Simulation summary

monoclinic hafnia, point defect Te_O, at the O site with 4 Hf neighbors (average distance 2.20 Å), spin moment 1 μB in the +5 charge state and 0 μB in the +4 charge state, with the +4 charge state in a metastable structure by DD-r²SCAN (remark: it has rearranged away from the named sites; one charge is never the lowest (negative U); an unsure charge correction) -> mass-weighted displacement ΔQ between the charge states (+5/+4) 3.28 amu^½ Å, largest displacement of an atom between the charge states (+5/+4) 0.25 Å